Relaxed structures from a DFT study of these cases:
- bulk polar (Pca21) Hf0.5Zr0.5O2; ordered alloy, stress-free
- bulk hcp Zr; stress-free
- a shorted capacitor of polar (Pca21) Hf0.5Zr0.5O2 (001) between Zr(0001) electrodes; 8 cation planes thick, ordered alloy, hcp Zr strained to fit the film, abrupt single-domain model

They can include metastable forms, forms that only their symmetry keeps from distorting, and reference structures, such as a clean host or a free molecule. Many lattices were held, and may come from another functional. Learned potentials proposed many of the starting structures, and made any amorphous part.

A periodic stack of film and electrode (24 Hf, 96 O and 64 Zr atoms), relaxed in r2SCAN+rVV10 with its third lattice vector free:
184
Lattice="5.2453 0 0 0.0046 15.1053 0 1.9786 7.0538 31.2232" pbc="T T T"
Hf 4.979 0.242 0.086
Zr 2.353 3.007 0.103
O 3.078 1.118 0.45
O 0.429 2.111 0.485
O 3.247 6.371 0.579
O 0.595 12.029 0.621
O 0.589 7.03 0.72
O 3.203 11.347 0.66
O 3.927 4.019 1.133
O 3.902 9.019 1.123
O 1.249 9.4 1.129
O 1.23 4.444 1.239
O 1.267 14.396 1.161
O 3.874 13.952 1.254
Hf 5.281 3.051 2.449
Hf 5.275 8.077 2.441
Zr 2.657 10.365 2.436
Zr 2.669 5.423 2.451
Hf 5.302 13.021 2.472
Zr 2.67 15.371 2.468
O 4.45 1.28 3.042
O 1.827 2.062 2.981
O 1.8 7.095 3.148
O 1.817 12.092 3.148
O 4.441 6.361 3.157
O 4.43 11.358 3.168
O 3.74 3.983 3.665
O 1.1 4.382 3.721
O 3.726 9.01 3.701
O 1.084 9.426 3.706
O 3.759 14.033 3.741
O 1.109 14.452 3.695
Zr 2.335 3.011 4.953
Hf 4.955 5.358 4.972
Zr 2.319 8.048 4.998
Hf 4.943 10.371 4.99
Zr 2.332 13.053 5.003
Hf 4.954 15.393 4.968
O 3.181 1.264 5.583
O 0.554 2.02 5.597
O 3.174 6.307 5.622
O 0.554 7.056 5.677
O 3.185 11.343 5.664
O 0.546 12.089 5.669
O 3.896 3.961 6.196
O 1.259 4.369 6.22
O 3.891 9 6.245
O 1.245 9.426 6.249
O 1.248 14.454 6.23
O 3.902 14.043 6.255
Hf 5.287 3.01 7.469
Zr 2.658 5.367 7.49
Hf 5.293 8.063 7.519
Zr 2.67 10.389 7.536
Hf 5.294 13.076 7.52
Zr 2.675 15.407 7.505
O 1.812 2.038 8.123
O 4.451 6.329 8.146
O 1.818 7.096 8.153
O 4.448 11.364 8.192
O 1.824 12.13 8.154
O 4.441 16.406 8.177
O 3.743 3.974 8.712
O 1.094 4.374 8.729
O 3.752 9.005 8.779
O 1.1 9.436 8.79
O 3.748 14.041 8.785
O 1.112 14.461 8.765
Zr 2.352 2.99 9.988
Hf 4.96 5.357 9.984
Hf 4.957 15.379 10.033
Zr 2.31 8.067 10.051
Hf 4.928 10.385 10.065
Zr 2.323 13.054 10.064
O 3.161 6.297 10.605
O 5.785 7.076 10.678
O 3.141 11.31 10.655
O 5.76 12.128 10.67
O 3.213 16.383 10.713
O 5.828 17.095 10.695
O 3.918 3.966 11.22
O 1.269 4.361 11.227
O 3.851 8.992 11.316
O 1.224 9.444 11.33
O 3.903 14.029 11.328
O 1.242 14.458 11.31
Hf 5.308 2.994 12.483
Zr 2.662 5.387 12.469
Hf 5.285 8.105 12.556
Zr 2.67 10.395 12.642
Hf 5.304 13.029 12.596
Zr 2.685 15.378 12.562
O 4.458 6.327 13.094
O 4.501 11.256 13.087
O 1.887 12.205 13.073
O 1.803 7.101 13.16
O 1.827 17.122 13.226
O 4.439 16.436 13.336
O 3.777 3.983 13.699
O 1.133 4.37 13.728
O 3.778 8.944 13.876
O 1.079 9.439 13.891
O 3.773 14.019 13.879
O 1.177 14.473 13.856
Hf 4.935 5.413 14.929
Zr 2.407 18.185 14.984
Zr 2.257 8.043 15.087
Zr 2.257 12.987 15.143
Hf 4.963 15.313 15.072
Hf 4.855 10.335 15.176
O 2.945 11.101 15.319
O 5.572 12.235 15.336
O 3.138 6.294 15.577
O 5.745 7.052 15.727
O 1.085 16.834 15.897
O 3.763 16.718 16.036
O 3.904 4.084 16.21
O 1.136 4.342 16.17
O 3.701 14.152 16.404
O 1.076 14.44 16.423
O 3.677 8.824 16.47
O 1.057 9.329 16.478
Zr 2.474 15.728 17.349
Hf 5.251 18.042 17.284
Hf 5.165 12.999 17.427
Zr 2.572 5.22 17.479
Zr 2.547 10.34 17.535
O 4.517 11.077 17.479
O 1.883 12.281 17.522
Hf 5.16 7.943 17.648
O 6.228 6.303 18.235
O 3.728 6.743 18.691
O 6.327 16.612 18.679
Zr 4.637 10.956 19.723
Zr 2.037 12.505 19.713
Zr 2.259 18.317 19.675
Zr 4.807 5.09 19.76
Zr 1.975 6.676 20.125
Zr 4.798 16.915 20.131
Zr 4.627 13.866 20.423
Zr 2.031 15.269 20.355
Zr 4.226 8.262 20.612
Zr 1.637 9.509 20.651
O 3.923 18.628 21.176
Zr 3 20.168 22.495
Zr 3.132 11.117 22.639
Zr 2.943 17.102 22.589
Zr 5.753 12.304 22.669
Zr 5.64 18.629 22.659
Zr 5.492 6.546 22.755
Zr 5.569 15.553 23.015
Zr 3.088 14.025 23.098
Zr 2.674 8.151 23.455
Zr 5.286 9.393 23.549
Zr 4.04 18.512 25.256
Zr 6.621 20.207 25.376
Zr 3.915 6.368 25.521
Zr 6.659 11.004 25.543
Zr 4.063 12.247 25.468
Zr 6.639 13.948 25.518
Zr 6.694 17.113 25.511
Zr 4.045 15.491 25.747
Zr 6.144 8.068 26.361
Zr 3.52 9.246 26.41
Zr 2.469 18.573 28.026
Zr 2.401 12.376 28.125
Zr 5.026 13.865 28.116
Zr 5.057 20.073 28.071
Zr 2.267 15.427 28.221
Zr 4.951 17.074 28.203
Zr 2.308 6.507 28.416
Zr 4.94 10.832 28.409
Zr 4.69 7.824 29.228
Zr 2.083 9.531 29.225
O 6.09 18.456 29.435
O 3.384 14.029 29.479
O 5.751 15.621 29.671
O 3.13 16.856 29.687
O 3.204 11.319 29.903
O 5.841 21.147 29.89
Zr 4.256 15.076 31.096
Hf 6.902 17.46 31.097
Hf 7 12.424 31.183
Zr 4.362 20.099 31.169
